Within r2SCAN+rVV10, ZnMe2 adsorbed on hydroxylated monoclinic HfO2(-111), with 2.3 terminal OH and 2.3 bridging OH per nm² (intact molecule, surface coverage 0.76 nm^-2) is found to have a shortest bond from adsorbate Zn to surface Hf of 2.86 Å, a shortest bond from adsorbate C to surface Hf of 2.58 Å, a shortest bond from adsorbate Zn to surface O of 2.12 Å and a largest Δr(Zn–C) upon adsorption of 0.129 Å.
Within scalar-relativistic r2SCAN, the F–Co pair (neutral atoms, isolated) (lowest-lying state found, taken as positive with the positive pole at Co) is found to have a dipole moment μ at an interatomic distance of 0.9 Å of -2.73 D, a dipole moment μ at an interatomic distance of 1 Å of -1.76 D, a dipole moment μ at an interatomic distance of 1.1 Å of -0.65 D, a dipole moment μ at an interatomic distance of 1.2 Å of 0.43 D, a dipole moment μ at an interatomic distance of 1.3 Å of 1.43 D and a dipole moment μ at an interatomic distance of 1.4 Å of 2.11 D.
Within HSE06 ΔSCF on r2SCAN geometries, a Zn atom (neighbours O at 1.89, 1.95 and 2.04 Å; H at 1.74 Å; nearest metal Ga at 3.02 Å; 1.74 Å from the defect) at an O vacancy holding one H (charge -1; as H on metal; the missing O was bonded to 1 In and 2 Zn; nearest metals Zn at 1.9 Å, In at 2.2 Å, Zn at 2.4 Å, Ga at 3.0 Å and Zn at 3.5 Å) in amorphous InGaZnO₄ (remark: not checked against measurements; a learned potential made the glass; metals trap two of the electrons, and in HSE06 such forms are almost never as stable as charge +1; without the cell's charged background, about 0.2 eV higher per unit of positive charge) is found to have a XPS chemical shift ΔEb of the Zn 2p level relative to its mean in the defect-free film of 0.22 eV.
a WS₂/MoS₂/WS₂ trilayer with a 3R-type lower interface and a 2H-type upper interface (AbA BcB CbC) (site letters run upward, cations lowercase and anions uppercase, layers constrained to equal in-plane lattice constants) was studied in HSE06-D3(BJ) on r2SCAN+rVV10 geometries (remark: not checked against measurements), where its potential step (top vacuum minus bottom vacuum) equals -50.4 mV and its P_2D (out of plane, positive upward) equals -0.446 pC/m.
Li migration by the interstitial mechanism in zinc-blende GaAs (F-43m) (path: the lowest for long-range travel, charge +1) was studied in hybrid DFT (HSE06) (remark: a rival form or path lies close; the same calculation in r2SCAN missed its lab check), where its lowest eigenvalue of the saddle-point elastic dipole tensor relative to the orientation-averaged ground state (positive for lattice expansion) equals -0.6 eV, its ΔP2 (ΔP1 ≤ ΔP2 ≤ ΔP3), principal values of the saddle-point elastic dipole minus the orientation-averaged ground-state dipole, positive = expansive equals 1.8 eV and its ΔP_max, largest principal elastic dipole of the transition state after subtracting the orientation-averaged ground-state dipole (positive for dilatation of the crystal) equals 1.8 eV.
Within r2SCAN+rVV10, an inhibitor layer of (dimethylamino)trimethylsilane (bound by SiMe3(NMe2) + H* → SiC3H9* + C2H7N) on a-WO₃ surface (4.1 OH nm⁻²) representing the native oxide of tungsten (simulation cell cross-section 1.46 nm²) (remark: this method missed its lab check on layers' densities and losses; one patch of a glass that a learned potential made; sensitive to the site) is found to have a reaction energy per newly adsorbed molecule as the surface density rises from 0 to 0.7 molecules/nm² of -1.21 eV, a reaction energy per newly adsorbed molecule as the surface density rises from 0.7 to 1.4 molecules/nm² of -1.11 eV, a reaction energy per newly adsorbed molecule as the surface density rises from 1.4 to 2 molecules/nm² of -1.03 eV, a reaction energy per newly adsorbed molecule as the surface density rises from 2 to 2.7 molecules/nm² of -0.50 eV and a reaction energy per newly adsorbed molecule as the surface density rises from 2.7 to 3.4 molecules/nm² of 0.77 eV.
HCOO adsorbed on Mo(110) precovered with 5.3 Br per nm² (1.12 nm² cell) was studied in optB88-vdW//rev-vdW-DF2 (remark: the same calculation in rev-vdW-DF2 missed its lab check on clean surfaces; the layer rearranges into a higher form than its reference, and a lower one may exist), where its ΔEf (vs. H₂O(g), CH₄(g), H₂(g)) equals 0.27 eV and its E_ads − E_ads(clean surface), positive if weaker equals 0.53 eV.
the POI⁺ + I + 2e⁻ channel in electron ionization of gaseous POI₂ was studied in CCSD(T)//ωB97X-D3(BJ) (remark: not checked against measurements), where its 0 K thermochemical threshold energy equals 10.13 eV.
Within RPBE, a single Mo adatom on Co(0001) with Ru in a quarter of its top layer (remark: the added element's arrangement is assumed) is found to have a shortest distance to an Co atom at the most stable adsorption site of 2.25 Å, a height above the topmost atom of the clean surface at the most stable adsorption site of 1.64 Å, a Bader charge in the most favourable adsorption site of 0.43 e and a magnitude of the adatom's Hirshfeld magnetic moment (spin only) at the lowest-energy site of 0.80 Bohr magnetons.
the dissociation CH₂O₂ ⇌ CHO₂⁻ + H⁺ in water (ligand, in any protonation state: formate) was studied in r2SCAN-D4/SMD//B3LYP-D4 with no outer waters and a literature proton hydration energy (remark: the same calculation in ωB97M-V/SMD missed its lab check; the method's mean absolute error on like measurements is 3.4 log units), where its acid ionization constant (pK_a) at 25 °C equals 5.8.
diffusion of the Ge interstitial or interstitialcy along the Σ5 (310)[001] symmetric tilt grain boundary in diamond-cubic Si (with charge 0) was studied in hybrid DFT (HSE06) (remark: not checked against measurements), where its E(segregated defect) − E(same defect in bulk Si) equals -1.44 eV.
Within ωB97M-V//ωB97X-D3(BJ), the gas-phase dissociative ionization e⁻ + InMe2(CH2SiMe3) → InMe(CH2SiMe3)⁺ + CH3 + 2 e⁻ (remark: not checked against measurements) is found to have a 0 K thermochemical threshold energy of 8.34 eV.